copper in place of an zirconium atom in amorphous ZrB2, arithmetic mean over sites | DFT-r2SCAN (remark: not checked against measurements; a learned potential made the glass; some hops differ from the host atom's; sites were chosen for an easy hop of the host's atom) | solute–vacancy binding energy for an adjacent Zr vacancy (positive = attraction): 0.19 eV